According to HSE06+D3(BJ)//r2SCAN+rVV10, 2-atom Au cluster on the clean buckled-dimer Si(100)-p(2×2) surface (lowest total energy among the structures sampled, no cluster-surface reaction) (remark: the same calculation in r2SCAN+rVV10 missed its lab check; may include a change of the surface itself; a much lower form may have been missed; the program warned about an electronic state) has a binding energy per atom relative to isolated adatoms (positive = bound) of 0.06 eV, an adatom detachment energy (one atom, final state an isolated adatom) of 0.13 eV and a cohesive energy per atom of the adsorbed cluster, including its bonding to the surface, vs. free atoms (positive = bound) of 3.45 eV.
At the r2SCAN+rVV10 level, a 4-atom Co cluster on TiN(111), with a full layer of F in the places of the next N (lowest form found, unreacted with the surface) (remark: this method missed its lab check; rests on an intact structure that is metastable against reacting with the surface; an idealized termination) shows a binding energy per atom relative to isolated adatoms (positive = bound) of 1.08 eV, an adatom detachment energy (one atom, final state an isolated adatom) of 1.95 eV, a cohesive energy per atom of the adsorbed cluster, including its bonding to the surface, vs. free atoms (positive = bound) of 2.03 eV and an energy required to break up into separate 2- and 2-atom clusters on the surface of 2.56 eV.
According to HSE06+D3(BJ)//r2SCAN+rVV10, a 2-atom Cu cluster on α-cristobalite SiO2(101) with 2.4 OSiMe3 and 2.4 OH per nm² (lowest form found, unreacted with the surface) (remark: the same calculation in r2SCAN+rVV10 missed its lab check; an atom lies within the surface; may include a change of the surface itself) has a binding energy per atom relative to isolated adatoms (positive = bound) of 1.12 eV and an adatom detachment energy (one atom, final state an isolated adatom) of 2.23 eV.